Calculated properties

[PBEsol on HSE06 geometries] wurtzite ZnO, pair made of silver at the zinc position and aluminum at the zinc position, charge +1, spin 1/2, about C1 symmetry, nucleus: Zn with 4 O at 1.96 to 1.99 Å, 3.36 Å from the atom with the most spin: ⁶⁷Zn electric quadrupole coupling e²qQ/h = 6.27 MHz, site spin magnetisation (Voronoi-cell integration) = 0.009 electrons
[r²SCAN ΔSCF on r²SCAN+rVV10 geometries] bare, unpassivated NiSi(010) (space group No. 62, Pnma setting, b shortest), C atom (bonded to 3 H and N; one of 6 alike) of intact adsorbed ZrCp(NMe2)3, areal coverage of 0.44 per square nanometer (remark: not checked against measurements; the thin slab distorts; the surface is metastable, as it has a lower form; partly dissociated, with a bond stretched by over 18%): initial-state part of the C 1s shift (relative to C bonded to 3 H and N in gaseous ZrCp(NMe2)3, after adding the adsorbate-free surface's work function) = 1.48 eV
[rev-vdW-DF2] TiCpCl3 adsorbed on Al-terminated Al3Ti(110) precovered with 8.6 Cl per nm², supercell area of 1.4 nm² (remark: this method missed its lab check on clean surfaces; the surface itself rearranges; an adsorbed state may be short-lived; may include a further rebuilding of the surface; the layer is metastable; it binds differently on the clean surface): shift in adsorption energy vs. the clean surface (positive if weaker) = 0.37 eV
[ωB97M-V//ωB97X-D3(BJ)] gaseous WCl5(NMe3), name: pentachloro(trimethylamine)tungsten: W-centred 5d character of the orbital holding the additional electron in the structurally relaxed anion = 69 %, Cl-centred 3p character of the orbital holding the additional electron in the structurally relaxed anion = 27 %, root-mean-square (RMS) radius of the orbital occupied by the extra electron in the geometry-optimized anion = 1.7 Å
[r2SCAN] near-interface Ga dangling bond (3 × N back bonds) with OH added, Si3N4 on polar Al0.25Ga0.75N faces, 0.6 Å into Al0.25Ga0.75N from its metal-face (0001) plane, which forms interface 1 with Si3N4 (remark: one site in one model; a metastable level in HSE06; the glass itself may hold the carrier; a lower structure may be missing; the passivant also bonds to other atoms; the carrier is trapped on other atoms nearby; its depth differs with its charge; the same calculation in HSE06 missed its lab check): (+1/0) charge transition level above the VBM of Al0.25Ga0.75N = 0.39 eV
[PBEsol] uncovered (0001) face of cobalt, band of the Mo-O stretch of O bonded to two Co and Mo (one mode per cell) at the reacting site after the step MoO2Cl2 → MoO2Cl* + Cl*, 0.8 nm² surface cell (remark: the product may have lower forms): average length of the stretching bonds = 1.847 Å
[a collision-limit estimate on CCSD(T)//PBE0-D3(BJ)] the gas-phase reaction BMe2(CF3) → BMe2 + CF3 (remark: not checked against measurements): log10 of an upper bound on the high-pressure rate constant in s⁻¹ at 200 °C = -29.2, log10 of an upper bound on the high-pressure rate constant in s⁻¹ at 300 °C = -20.7, log10 of an upper bound on the high-pressure rate constant in s⁻¹ at 400 °C = -14.7
[r2SCAN] an extra In atom in amorphous LaAlO3, charge 0, mean over cells' lowest sites (remark: not checked against measurements; a learned potential made the glass; charge or spin leaves the guest in some cells): solution energy relative to bulk In = 2.48 eV, insertion energy relative to an isolated In atom = 0.08 eV
[r2SCAN] CuAu-I ordered InGaAs2, tellurium at the arsenic position, In and Ga in alternate (001) planes (the real alloy is mostly random), charge +1, atom: In with 3 As at 2.60 to 2.61 Å and 1 Te at 2.85 Å, 2.9 Å from the defect: In Bader charge q (ground state) = 0.70 e, shift in the QTAIM atomic charge of In from its value in the defect-free crystal = -0.01 e
[RPBE] WC (P-6m2), WC-type phase, hydrostatically compressed to 4 GPa, then stretched along [0001], other stresses kept at their preload values, stress and strain measured from the preloaded state (remark: not checked against measurements; in r2SCAN an instability sets in before the peak): ideal strength in tension (first peak of the true stress vs. strain curve) = 104.6 GPa, ε_eng at peak tensile stress = 27.5 %
[RPBE//r²SCAN+rVV10] otherwise H-passivated Ge(001)-2×1 surface, reaction Si2H6(g) → SiH3* + SiH3* (dissociative adsorption; SiH3 goes to the Ge atom and SiH3 to the B atom) at the two atoms of one dimer (bare Ge and bare B), 2.56 nm² supercell (remark: not checked against measurements; its electronic state is in doubt): E(product) − E(separated reactants) = -1.08 eV
[PBEsol] adsorbed Zn cluster of size n = 4 on Ti(0001), lowest-lying isomer found, unreacted with the support (remark: the same calculation in r2SCAN+rVV10 missed its lab check; a larger cell may hold a lower, longer shape; the program warned about an electronic state; the slab's magnetism may be an artefact): per-atom dissociation energy of the supported cluster into isolated adatoms = 0.08 eV, detachment energy of one atom to an isolated adatom = 0.14 eV, E_form per atom (vs. bulk metal) = -0.37 eV, E_b/n relative to isolated gas-phase atoms (positive = bound) = 1.95 eV, splitting energy into 2-atom + 2-atom adsorbed clusters = 0.19 eV
[r²SCAN+rVV10] H/4H-SiC(0001) at a coverage of one H on every surface Si site, etch step (*C)3Si• + CHF3(g) → (*C)3SiF + CHF2(g) (the dangling bond taking F from CHF3), cell area 0.98 nm² (remark: on the hexagonally stacked one of this polytype's two terraces): E_HOMO − E_vac of the slab (after the step, any gaseous product desorbed) = -6.31 eV, vacuum-aligned lowest unoccupied level of the product slab, free of gaseous products = -3.49 eV, outward dipole difference per cell, μ_final − μ_initial, between the surfaces after and before the step, with any gaseous product desorbed = -0.10 e Å
[rev-vdW-DF2] the reaction Si3H8* → SiH3SiHSiH3* + H* on Si-terminated TaSi2(10-12) precovered with 3.9 N(CH3)2 per nm², 1.53 nm² cell (remark: this method missed its lab check on clean surfaces' barriers; the saddle has no imaginary mode on a rigid slab; the layer rearranges into a higher form than its reference, and a lower one may exist; the saddle is mainly another motion than the bond's breaking; it binds differently on the clean surface): ΔE_TS relative to the clean surface (gas-phase reference for both) = 1.18 eV
[binary-encounter-Bethe (BEB) theory on G0W0 levels//ωB97X-D3(BJ)] gaseous AlBr3(NHMe2), name: tribromo(dimethylamine)aluminium (remark: not checked against measurements): ⟨σ_ion v⟩ for Maxwellian electrons at kT_e = 2 eV = 7.6e-16 m³/s, ⟨σ_ion v⟩ for Maxwellian electrons at kT_e = 3 eV = 6.2e-15 m³/s, ⟨σ_ion v⟩ for Maxwellian electrons at kT_e = 5 eV = 3.9e-14 m³/s, ⟨σ_ion v⟩ for Maxwellian electrons at kT_e = 10 eV = 1.9e-13 m³/s
[harmonic transition-state theory on rev-vdW-DF2] the reaction Ti(C6H6)2* → Ti(cyclo[CCHCHCHCHCH])(C6H6)* + H* on Si-terminated C54-TiSi2(111) precovered with 7.7 CH3 per nm², 1.82 nm² cell (remark: this method missed its lab check on clean surfaces' barriers; the surface itself rearranges; the layer rearranges into a higher form than its reference, and a lower one may exist; the barrier may be too low, as DFT didn't follow the whole path; may be too fast, as any rise to the separated fragments isn't counted): log10(k_f/s⁻¹) at 200 °C = -12.1, log10(k_f/s⁻¹) at 300 °C = -8.0, log10(k_f/s⁻¹) at 400 °C = -5.1, base-10 logarithm of the reaction probability per incident gas molecule at 300 °C, if not blocked by the layer = -20.5
[ωB97M-V//ωB97X-D3(BJ)] homogeneous gas-phase protolytic reaction between Ta(CH3)3Cl2 and CH3OH producing Ta(CH3O)(CH3)3Cl and HCl (remark: this method missed its lab check on transition metals' reaction enthalpies): molar reaction enthalpy Δ_rH at T = 298 K = -16.3 kJ mol⁻¹, ΔG_r at 1 bar and 100 °C = -12.1 kJ mol⁻¹, ΔG_r at 1 bar and 200 °C = -10.8 kJ mol⁻¹, ΔG_r at 1 bar and 300 °C = -9.6 kJ mol⁻¹, ΔG_r at 1 bar and 400 °C = -8.5 kJ mol⁻¹
[r²SCAN ΔSCF on r²SCAN+rVV10 geometries] amine-functionalized monoclinic HfO2(001) bearing 3.8 bridging NH2 and 3.8 bridging OH groups per square nanometer, F atom (bonded to N of the surface) of reacted F2 (split into F (on N) and F (on Hf)), areal coverage of 0.95 per square nanometer (remark: its lab check passed, but had no case like this; the surface is metastable, as it has a lower form; other products may be lower; less sure, as electrons probably drifted into a level that the hole pulls down): F 1s BE (vs. E_vac of the adsorbate-free surface, one-point calibration to experiment) = 691.42 eV
[harmonic transition-state theory on RPBE//rev-vdW-DF2] SiH3Cl* → SiH2Cl* + H* on Si-terminated PtSi(011) (b < a < c) with 6.3 Cl nm⁻² preadsorbed, supercell area of 1.58 nm² (remark: the reactant is unbound in this method, so this means little): log10(k_f/s⁻¹) at 200 °C = -2.6, log10(k_f/s⁻¹) at 300 °C = -0.2, log10(k_f/s⁻¹) at 400 °C = 1.5
[ωB97M-V//ωB97X-D3(BJ)] gas-phase dissociative ionization e⁻ + BCl2(iPr-amd) → BCl2⁺ + iPr-amd + 2 e⁻, iPr-amd: N,N'-diisopropylacetamidinato (remark: not checked against measurements): reaction threshold energy from thermochemistry at 0 K = 12.71 eV
[optB86b-vdW on r²SCAN geometries] ZrC (Fm-3m), Sb_i migration (remark: not checked against measurements): 3D migration barrier = 4.53 eV, dissolution energy of Sb at the rate-limiting saddle point (reference: bulk antimony) = 12.76 eV, energy cost of the true interstitial over the most stable form, where it replaces a host atom on its site = 3.13 eV, diffusion barrier between interstitial sites, excluding paths that rest on a host atom's site = 1.40 eV
[r²SCAN ΔSCF on r²SCAN+rVV10 geometries] uncovered (110) face of molybdenum, C atom (bonded to 2 H, C and P) of intact adsorbed BuPO3H2, areal coverage of 0.65 per square nanometer (remark: not checked against measurements): initial-state part of the C 1s shift (relative to C bonded to 2 H, C and P in gaseous BuPO3H2, after adding the adsorbate-free surface's work function) = 1.47 eV
[PBE0-D3(BJ)/SMD//B3LYP-D4] HCl-induced splitting of Ti(OH)3-OTi(OH)3 (TiO2 model cluster) at its Ti–O bond under aqueous conditions, explicit solvation by 3 extra waters, 1 molar etchant in preassociated form, bond from metal to entering group formed first (remark: this method missed its lab check; the metal has fewer neighbors than in many solids, so may react far more easily than its film; the metal may hold too few waters; ωB97M-V's barriers on metals are below measured ones; forms with a further bridge, which can be much lower, were left out): overall free-energy barrier ΔG‡ (25 °C, largest climb from the reactants or any earlier minimum) = 59.3 kJ mol⁻¹, log10 of the per-bond transition state theory rate in s⁻¹ at 25 °C with 1 M preformed etchant complex = 2.4
[r2SCAN] amorphous In-Ga-Zn oxide (In:Ga:Zn = 3:1:2), In atom (bonded to 6 O; 3.93 Å from the defect) (the higher in shift of 2 such) at an O vacancy with one H 2.8 Å away (charge -1; as H on metal; the missing O was bonded to 2 In, 1 Ga and 1 Zn; the metals nearest to the vacant site are In at 1.5 Å, In at 2.1 Å, Zn at 2.2 Å, Ga at 2.2 Å and Ga at 3.4 Å) (remark: not checked against measurements; a learned potential made the glass; metals trap two of the electrons, and in HSE06 such forms are almost never as stable as charge +1; without the cell's charged background, about 0.2 eV higher per unit of positive charge; with the core hole its sign may differ): In 1s binding energy shift in the initial-state approximation, relative to the In mean in the pristine film = 0.15 eV, change in the atom's initial-state In 1s binding energy on introducing the defect = 0.08 eV